Computed values

| compound | space group | case | functional | volume [Å³/atom] |
|---|---|---|---|---|
| ZnSn4S5 | I4/mmm, tetragonal | under an applied pressure of 3 GPa | r2SCAN+rVV10 | 22.4 |